According to LDA on r2SCAN+rVV10 geometries, a free-standing HfO₂ slab (parent phase: monoclinic P21/c, orientation: (1̄01), cation layers: 8) (1×2 cell, bare) (remark: not checked against measurements) has a surface energy (mean of both faces) of 1.71 J/m², an energy relative to the bulk monoclinic (P21/c) phase of 463.2 meV per cation and a magnitude of the difference between its faces' vacuum levels of 0.00 eV.